DFT results

Task: estimate the TASK on r2SCAN geometries result for germanium (space group Fd-3m) substitutionally doped with vanadium to 3.4×10²⁰ atoms/cm³ (0.781 atomic percent) (regularly spaced neutral dopants, constrained to the pristine r2SCAN cell, no SO coupling, CBM assigned to the L point) (remark: not checked against measurements).
Answer: share of the conduction band edge on V 0.2 % and spin splitting of the conduction band edge (minority minus majority) 0.007 eV

Q: What does r2SCAN give for SiGe (space group F-43m) doped with V to 1.5×10²¹ cm⁻³ (6.25% substitution of Si) (ordered-alloy model without spin-orbit coupling, periodic arrangement of neutral dopant atoms, undoped bulk r2SCAN cell dimensions) (remark: not checked against measurements)?
A: The share of the conduction band edge on V is 19 % and the spin splitting of the conduction band edge (minority minus majority) is 0.021 eV.